Calculated properties

When orthorhombic OsP₂ (101)/orthorhombic BaZnOS (010) is calculated with r2SCAN+rVV10, the separation work is 1.04 J/m2, the shortest distance across the interface is 2.30 Å and the interface dipole is 1.07 eV. We ran r2SCAN meta-GGA on the amorphous HfSiO₄/crystalline NiW interface, interfacial oxygen 4.5 nm⁻² (remark: a learned potential made the glass) and found that its work function of the separated electrode is 5.031 eV and its W_sep (unrelaxed) is 1.591 J/m2. We ran r2SCAN+rVV10 on β-W (111)/cubic Ir (111) and found that its separation work is 6.26 J/m2, its shortest distance across the interface is 2.54 Å and its Φ(W) − Φ(Ir) is -1.14 eV. When the amorphous ZrO₂/Nb₃Sb interface is calculated with r2SCAN meta-GGA (remark: a learned potential made the glass; this method failed a lab check: effective work function on HfO₂), the effective metal work function is 4.031 eV.